First-principles data

With r2SCAN+rVV10, we obtain for an Ag_As center in As2Se3 (C2/m, #12) (on the 4i site with 6 Se neighbours at a mean 2.68 Å) a distance from the Ag atom to its nearest neighbour, Se (charge -1) of 2.57 Å, a displacement of the Ag atom from the lattice site (charge -1) of 0.18 Å, a distance from the Ag atom to its nearest neighbour, Se (charge -2) of 2.60 Å, a displacement of the Ag atom from the lattice site (charge -2) of 0.50 Å, a distance from the Ag atom to its nearest neighbour, Se (charge -4) of 2.61 Å and a displacement of the Ag atom from the lattice site (charge -4) of 0.53 Å.